Calculated properties

r²SCAN+rVV10 predicts that EtSH adsorbed on hydroxylated monoclinic HfO2(001), with 7.6 bridging OH per nm² (coverage 0.95 per nm², intact) has a min. d(S–Hf), adsorbate S to surface Hf of 2.87 angstrom and a shortest H···S hydrogen-bond distance (surface O-H donor) of 2.53 angstrom.